Calculated properties

Task: estimate the r2SCAN meta-GGA result for Nb3Ni (space group Pm-3n).
Answer: magnetic moment 0.0 μB/atom

Task: estimate the r2SCAN+U result for rhombohedral zirconium vanadium oxide (ZrVO3) (space group R3c).
Answer: magnetic moment 0.0 μB/atom